{"compound": "HfCl4 on clean Ru(0001)", "system": "coverage 0.99 per nm², intact", "method": "vdW-DF2", "shortest bond from adsorbate Hf to surface Ru [Å]": 2.64}
{"compound": "Hf(NMe2)4 adsorbed on bare RuO2(110)", "system": "coverage 0.85 per nm², intact", "method": "r2SCAN+rVV10", "remark": "partly dissociated, with a bond stretched by over 18%; the slab's magnetism is unchecked; the slab's magnetism is probably much exaggerated; at best metastable, as a reacted form is lower in r2SCAN+rVV10", "shortest bond from adsorbate Hf to surface Ru [Å]": 2.69, "shortest bond from adsorbate Hf to surface O [Å]": 2.08, "shortest bond from adsorbate N to surface Ru [Å]": 2.15, "largest change in Hf-N bond length on adsorption [Å]": 0.371, "largest change in C-N bond length on adsorption [Å]": 0.029, "largest change in C-H bond length on adsorption [Å]": -0.025}